Calculated properties

formula, symmetry, functional, result
Hf3C2S, "P63/mmc, #194", r²SCAN, "unscreened Drude plasma frequency ħω_p 3.22 eV; minimum principal-axis bare plasma energy ħω_p,min 2.58 eV; lowest bulk plasmon energy 21.27 eV; total solar absorptance of an opaque surface 48 %; daylight transmittance of a 10 nm film 31 %; bandwidth of hyperbolic dispersion 0.00 eV"
Ca5PdPt2, I4/mcm, r²SCAN, "unscreened Drude plasma frequency ħω_p 2.48 eV; minimum principal-axis bare plasma energy ħω_p,min 2.29 eV; lowest bulk plasmon energy 9.62 eV; LSPR quality factor −ε′/ε″ (λ = 633 nm) 0.42; total solar absorptance of an opaque surface 44 %; daylight transmittance of a 10 nm film 41 %"
ScPd9Zn2, "P4/mmm, #123", r²SCAN, "unscreened Drude plasma frequency ħω_p 4.48 eV; minimum principal-axis bare plasma energy ħω_p,min 3.87 eV; total solar absorptance of an opaque surface 36 %; daylight transmittance of a 10 nm film 16 %; bandwidth of hyperbolic dispersion 0.00 eV; mean imaginary dielectric constant ε₂ due to interband transitions at wavelengths of 800 to 2500 nm 36"
RhIr7, Fm-3m, r²SCAN, unscreened Drude plasma frequency ħω_p 10.05 eV; LSPR quality factor −ε′/ε″ (λ = 633 nm) 0.63; total solar absorptance of an opaque surface 20 %; daylight transmittance of a 10 nm film 9 %; mean imaginary dielectric constant ε₂ due to interband transitions at wavelengths of 800 to 2500 nm 49
Fe5CoRh2, I4/mmm, r²SCAN, "unscreened Drude plasma frequency ħω_p 4.62 eV; minimum principal-axis bare plasma energy ħω_p,min 4.55 eV; total solar absorptance of an opaque surface 39 %; daylight transmittance of a 10 nm film 17 %; bandwidth of hyperbolic dispersion 0.00 eV; mean imaginary dielectric constant ε₂ due to interband transitions at wavelengths of 800 to 2500 nm 39"
Mg2In3Bi4, "C2/m, #12", r2SCAN+rVV10, "unscreened Drude plasma frequency ħω_p 4.56 eV; minimum principal-axis bare plasma energy ħω_p,min 2.90 eV; lowest bulk plasmon energy 11.47 eV; LSPR quality factor −ε′/ε″ (λ = 633 nm) 0.37; total solar absorptance of an opaque surface 30 %; daylight transmittance of a 10 nm film 12 %"
Zr3AlB4, "Pmmm, #47", r²SCAN, "unscreened Drude plasma frequency ħω_p 3.58 eV; minimum principal-axis bare plasma energy ħω_p,min 3.11 eV; lowest bulk plasmon energy 19.32 eV; total solar absorptance of an opaque surface 47 %; daylight transmittance of a 10 nm film 22 %; bandwidth of hyperbolic dispersion 0.00 eV"
Ca2CuZn, "Amm2, #38", r²SCAN, "unscreened Drude plasma frequency ħω_p 4.87 eV; minimum principal-axis bare plasma energy ħω_p,min 3.66 eV; lowest bulk plasmon energy 10.55 eV; LSPR quality factor −ε′/ε″ (λ = 633 nm) 1.1; total solar absorptance of an opaque surface 27 %; daylight transmittance of a 10 nm film 44 %"